Calculated properties

Within r2SCAN+rVV10//rev-vdW-DF2, the reaction SiCl3OCH(CH3)2* → SiCl2OCH(CH3)2* + Cl* on Si-terminated C49-TiSi2(021) (axes a < c < b) (remark: not checked against measurements) is found to have a surface reaction energy ΔE, each adsorbate in its own cell of -1.26 eV.
The vacancy–As complex (Va(C)–As(Si)) in 4H-SiC (hk pair with h on the Si sublattice and k on the C sublattice, net magnetic moment 1 μB when the charge is 0 and 0 μB when it is -1) was studied in HISS (remark: the carrier moves to other atoms on the way, and a lower barrier may exist; such barriers missed their lab check, and real ones can be far lower), where its non-radiative hole-capture barrier by Marcus theory, starting from charge state -1 equals 1.93 eV.
hexagonal MgRh6P4 in No. 187 (at the r2SCAN equilibrium geometry) was studied in LAK, where its ballistic conductance per unit area across the (0001) plane equals 0.297 ×10¹⁵ S/m², its ballistic conductance per unit area across the (10-10) plane equals 0.294 ×10¹⁵ S/m², its ballistic conductance per unit area across the (11-20) plane equals 0.299 ×10¹⁵ S/m² and its ballistic conductance per unit area across the (10-11) plane equals 0.306 ×10¹⁵ S/m².
the cyclo[CH(SiCl)CHCHCHCH] ring adsorbed on Si-terminated PtSi(011) (b < a < c setting) was studied in rev-vdW-DF2, where its shortest Si-Pt distance (adsorbate Si, surface Pt) equals 2.46 Å, its minimum Si(ads)-Si(surf) bond distance equals 2.47 Å, its shortest C-Si distance (adsorbate C, surface Si) equals 1.95 Å, its Cl–Si bond distance in the adsorbate equals 2.11 Å, its Si–C bond distance in the adsorbate equals 1.98 Å and its longest C–C bond in the adsorbed species equals 1.57 Å.
substitutional Pt at a site 1.8 Å below the Ir(100) surface was studied in BEEF-vdW on rescaled rev-vdW-DF2 geometries (remark: the same calculation in rev-vdW-DF2 missed its lab check on pure metals; the real surface reconstructs, unlike this one), where its Pt_Ir defect formation energy with chemical potentials from solid Pt and solid Ir equals 0.36 eV and its solute segregation energy (zero at the corresponding site 3.8 Å deep, negative where this site is more stable) equals 0.16 eV.
an isolated neutral Li–Zn atom pair (lowest-energy state found, with respect to the isolated atoms) was studied in scalar-relativistic CCSD(T) (remark: not checked against measurements), where its interaction energy ΔE_int at 0.7 Å equals 72.63 eV, its interaction energy ΔE_int at 0.8 Å equals 44.75 eV, its interaction energy ΔE_int at 0.9 Å equals 28.72 eV, its interaction energy ΔE_int at 1 Å equals 19.30 eV, its interaction energy ΔE_int at 1.1 Å equals 13.52 eV and its interaction energy ΔE_int at 1.2 Å equals 9.766 eV.
rutile TiO2 (single-domain (001) film, 25% of the misfit to RuO2 accommodated elastically, P42/mnm structure, referred to ideal rutile axes a ≤ b, 0 K, constant-strain conditions) was studied in r2SCAN+rVV10 with PBEsol's Born charges and ε∞ (remark: this method missed its lab check; functionals disagree over twofold along one direction; undoped rutile TiO2 comes out much too soft), where its average static dielectric constant equals 261, its static dielectric constant perpendicular to the film equals 352, its static dielectric tensor component εaa equals 216, its εb(0) equals 216 and its c-axis static dielectric constant equals 352.
Within CCSD(T)//ωB97X-D3(BJ), the gas-phase dissociative electron attachment e⁻ + HNEtMe → CH3NHCHCH3⁻ + H (parent molecule: ethylmethylamine) (remark: not checked against measurements) is found to have a thermodynamic threshold energy at 0 K of 4.24 eV.
Within HISS, interstitial H near the interface of amorphous SiO2 on amorphous InGaZnO4 (model 2) (1.5 Å into the amorphous SiO2 from interface 1, bonded to 1 O at charge +1, bonded to 1 O at charge -1, Fermi level at the VBM of amorphous InGaZnO4, against H2 molecules) (remark: one site in one model; its depth differs with its charge; not checked against measurements) is found to have a defect formation energy E_f for q = +1 of -3.81 eV.
An In atom (bonded to 6 O; 3.25 Å from the defect) at an O vacancy (charge +2; the missing O was bonded to 3 In; nearest metals In at 2.2 Å, In at 2.2 Å, In at 2.8 Å, In at 3.3 Å and In at 3.6 Å) in indium zinc oxide (amorphous, 2 In per 1 Zn) was studied in r2SCAN meta-GGA (remark: not checked against measurements; a learned potential made the glass; includes a lasting rearrangement of the glass; without the cell's charged background, about 0.2 eV higher per unit of positive charge; with the core hole its sign may differ), where its In 1s XPS binding energy shift (initial-state approximation) referenced to the mean of all In sites in the defect-free film equals 0.12 eV and its ΔEB(In 1s, initial state) with respect to the same site in the defect-free cell equals 0.01 eV.
(cyclopentadienyl)tris(dimethylamido)hafnium adsorbed on a full inhibitor layer of pivalic acid (bound by tBuCOOH + NH2* → C5H9O2* + NH3; 3.4 per nm²), less one molecule per cell, on amorphous Si3N4 film surface with NH2 and NH site densities of 4.3 and 4.3 nm⁻², respectively (1.16 nm² supercell, gas pressure 10 Pa) was studied in transition-state theory on r2SCAN+rVV10 (remark: not checked against measurements; one patch of a glass that a learned potential made; the slab has a lower form; with estimated vibrations), where its log₁₀ of the equilibrium fractional surface coverage of the undissociated molecule at 250 °C, reactions excluded equals -8.2.
GaN (wurtzite), Mg content 4.17% and Sn content 4.17% of cation sites (single-domain, fully relaxed Ga44Mg2Sn2N48 supercell, one special quasi-random structure) was studied in DFT-LDA (remark: not checked against measurements), where its second-order elastic constant C11 equals 350 GPa, its second-order elastic constant C12 equals 135 GPa, its second-order elastic constant C13 equals 100 GPa, its second-order elastic constant C33 equals 386 GPa and its second-order elastic constant C44 equals 91 GPa.
the gas-phase reaction BH2N(C(CH3)(NCH(CH3)2))(CH(CH3)2) → CH3CH(CH3)NC(CH3)NC(CH3)CH3 + BH3 was studied in ωB97M-V//PBE0-D3(BJ) (remark: this method missed its lab check on main-group barriers; the saddle lies below the separated products), where its ΔH‡ at 298 K for one step equals 124.5 kJ mol⁻¹.
the aqueous oxidation of the Ge-Si bond of Ge(SiH3)(OH)2-SiH3 (a cluster model of SiGe) by H2O2 (no further explicit waters, etchant at 1 mol/L, one-step oxidation) was studied in ωB97M-V/C-PCM//B3LYP-D4 (remark: this method missed its lab check; B3LYP-D4 and ωB97M-V disagree, so the saddle may be misplaced; a lower path may exist; probably too high, as this functional overestimates saddles with a long O-O bond; ωB97M-V's barriers for Ge and SiGe are far above those from measured etch rates), where its effective activation Gibbs energy at 25 °C (maximum rise above the lowest preceding minimum, reactants included) equals 160.4 kJ mol⁻¹ and its log10 of the per-bond transition state theory rate in s⁻¹ at 25 °C in 1 M etchant equals -15.3.
Within r2SCAN meta-GGA, an In atom (bonded to 5 O; 3.18 Å from the defect) at interstitial H (charge +1; as a hydroxyl; nearest metals Ga at 2.5 Å, Zn at 2.6 Å, Zn at 2.7 Å, In at 2.7 Å and Zn at 3.1 Å) in InGaZnO4 in the amorphous state (remark: such values missed their lab check, which had only other elements; a learned potential made the glass; the sign means little, as η is near 1) is found to have a ¹¹⁵In quadrupolar coupling constant C_Q of 257 MHz and an asymmetry parameter of the nuclear quadrupole interaction of 1.
A surface Ru atom (bonded to H, 6 Al and 4 Ru, and to C of the adsorbate; 0.2 Å above the adsorbate-free surface's top heavy atom; one of 2 alike) beside reacted CoCp2 (split into C10H8Co (on Ru) and 2 × H (on Ru)) on RuAl(110) (clean surface) (adsorbate coverage of 1.00 per nm²) was studied in RPBE ΔSCF on r2SCAN+rVV10 geometries (remark: its lab check passed, but had no case like this; its calibration, in a metal, may not carry over; other products may be lower), where its Ru 3d5/2 BE (vs. EF, one-point calibration to experiment) equals 279.13 eV.
Within r2SCAN+rVV10//rev-vdW-DF2, the reaction Ru(PhEt)(chd)* → Ru(cyclo[CH2CHCHCHCHCH])(PhEt)* + H* on Ru(0001) precovered with 7.5 O per nm² (1.59 nm² cell, PhEt: ethylbenzene, chd: 1,3-cyclohexadiene) (remark: the same calculation in rev-vdW-DF2 missed its lab check on clean surfaces' barriers; any barrier to entering the layer is left out) is found to have a transition-state energy referenced to the vapor-phase reactant of -1.36 eV.
[Ni(C7H5N2)(H2O)5]⁺ in aqueous solution (octahedral, triplet, ligand bound by 1 ring N; ligand, in any protonation state: benzimidazole) was studied in B3LYP-D4/C-PCM with no outer waters, where its harmonic frequency of the highest-energy normal mode equals 3826 cm^-1.
the reaction SiH3Cl* → SiH3* + Cl* on Ni/Si-terminated NiSi(010) (axes b < a < c) was studied in harmonic transition-state theory on RPBE//rev-vdW-DF2, where its decadic logarithm of the forward rate coefficient in s⁻¹ at 200 °C equals 8.8, its decadic logarithm of the forward rate coefficient in s⁻¹ at 300 °C equals 9.4, its decadic logarithm of the forward rate coefficient in s⁻¹ at 400 °C equals 9.9 and its reactive sticking coefficient at 300 °C (log10) equals -5.5.
the pre-reaction complex of the gas-phase protolysis MoCl5 + CH3OH → Mo(CH3O)Cl4 + HCl (S = 1/2) was studied in ωB97X-D3(BJ), where its Mo–Cl distance (bond broken in the reaction) equals 2.31 Å, its Mayer bond order of the reaction's scissile Mo–Cl bond equals 1.05, its H–O distance (bond broken in the reaction) equals 0.97 Å, its Mayer bond order of the reaction's scissile H–O bond equals 0.93, its Mo-O bond distance (bond that forms during the reaction) equals 2.29 Å and its Mayer bond order (MBO) of the Mo–O bond created during the reaction equals 0.32.
Within r2SCAN+rVV10 on rescaled PBEsol geometries, a kink in the step along [1-11] on the (110) surface of Mo in Im-3m (unreconstructed, from the vicinal (13 11 -4) and (11 7 -2) surfaces with kinks 9.0 and 7.2 Å apart and terraces 9.2 and 8.6 Å wide, mean of its two sorts of kink) (remark: this method missed its lab check) is found to have a kink creation energy of 317 meV, an estimated mean kink–kink distance for noninteracting thermal kinks at T = 25 °C of 31000 nm, an estimated mean kink–kink distance for noninteracting thermal kinks at T = 200 °C of 320 nm and an estimated mean kink–kink distance for noninteracting thermal kinks at T = 400 °C of 32 nm.
Substitutional Rh (Rh(C)) in cubic C in No. 227 (charge state +1, free-carrier scattering neglected, defect concentration 1 × 10²⁰ cm⁻³) was studied in PBEsol (partly with r2SCAN force constants) + T-matrix and Boltzmann transport (remark: the same calculation in r2SCAN missed its lab check on dopants that give free carriers; from a small supercell, whose images affect the defect strongly), where its lattice thermal conductivity κL at room temperature for a boundary mean free path of 20 nm equals 65.3 W/mK, its lattice thermal conductivity κL at room temperature for a boundary mean free path of 100 nm equals 182 W/mK and its lattice thermal conductivity κL at room temperature for a boundary mean free path of 1000 nm equals 353 W/mK.
Within PBEsol + defect scattering theory, fluorine displaced off-center from the aluminum lattice site in tetragonal Al3Ti in No. 139 (Al on 4d in the ideal crystal, tetragonal D0_22 polymorph) (remark: not checked against measurements) is found to have a Tr(Δρ0)/(3c) (c → 0) of 24.0 μΩ cm per at.%.
Within RPBE ΔSCF on r2SCAN+rVV10 geometries, a C atom (in C4H10Ga; bonded to 2 H, C and Ga; one of 2 alike) of reacted GaEt3 (split into C4H10Ga (on Co and Si) and C2H5 (on Si)) on uncovered (111) face of CoSi2 with a terminal silicon–cobalt–silicon trilayer (adsorbate coverage of 0.91 per nm²) (remark: its lab check passed, but had no case like this; other products may be lower) is found to have a C 1s BE (vs. EF, one-point calibration to experiment) of 283.00 eV.